Simulation summary

V_N–F pair near the Si$_{3}$N$_{4}$/GaN heterointerface on the polar faces, interface 1 between GaN (Ga face, (0001)) and amorphous Si$_{3}$N$_{4}$, 3.4 Å into the Si$_{3}$N$_{4}$ | r2SCAN meta-GGA (remark: one site in one model; not checked against measurements) | F binding energy, E$_{F}$ at the top of the GaN valence band, reference interstitial F 4.7 Å into amorphous Si$_{3}$N$_{4}$, positive when bound: 4.39 eV | fluorine binding energy relative to the interstitial 4.7 Å inside amorphous Si$_{3}$N$_{4}$, with the Fermi level at the middle of the GaN band gap (positive if bound): 2.02 eV | E$_{b}$,F (positive if bound) w.r.t. interstitial F 4.7 Å into amorphous Si$_{3}$N$_{4}$ at E$_{F}$ = E$_{C}$(GaN): 1.16 eV
Sn incorporated on the Si sublattice where Si-terminated CoSi$_{2}$(111) meets Ru(0001) in a coincidence lattice, most compressed Si site, 0.86 nm² per solute atom, 7:13 surface-cell supercell match, 5.2° in-plane twist, strain of 2% and 2% applied to Ru | r2SCAN meta-GGA (remark: not checked against measurements; an idealized interface, with no sites tried inside the Ru) | impurity segregation energy with respect to a substitutional lattice site in bulk CoSi$_{2}$ (negative if bound): 0.48 eV
aqueous-phase Ge–O bond scission in the cluster model Ge(GeH$_{3}$)$_{3}$–OGeH$_{3}$ of native GeOx, etchant HF$_{2}$⁻, 3 additional explicit water molecules, 1 M etchant, associative mechanism | ωB97M-V/C-PCM//B3LYP-D4 (remark: this method missed its lab check) | ΔG(separated reactants → reactant complex) at 25 °C: 32.3 kJ/mol | free energy ΔG of the reaction intermediate referenced to infinitely separated reactants (adduct, 25 °C): 47.8 kJ/mol | Gibbs energy of the second transition state relative to the separated reactants (Ge-F forms, Ge-O breaks and H transfer, 25 °C): 72.1 kJ/mol | Gibbs energy ΔG of the post-reactive complex relative to the reactants at infinite separation (25 °C): 20.9 kJ/mol
short-circuited Ir(111)/Hf$_{0.5}$Zr$_{0.5}$O$_{2}$(111)/Ir(111) capacitor with the film in the ferroelectric Pca2_1 phase, 6 cation planes thick, ordered alloy, fcc Ir strained to fit the film, abrupt single-domain model, polarization counted from cubic fluorite, with 1/2 O added for each outermost cation at its top interface, polarized away from the top interface, planes counted from the interface that the polarization points away from | r2SCAN+rVV10 (remark: not checked against measurements) | out-of-plane polar off-centering of cations relative to anions in cation plane 1: 0.12 Å | out-of-plane polar off-centering of cations relative to anions in cation plane 2: 0.14 Å | out-of-plane polar off-centering of cations relative to anions in cation plane 3: 0.14 Å | out-of-plane polar off-centering of cations relative to anions in cation plane 4: 0.14 Å | out-of-plane polar off-centering of cations relative to anions in cation plane 5: 0.14 Å | out-of-plane polar off-centering of cations relative to anions in cation plane 6: 0.20 Å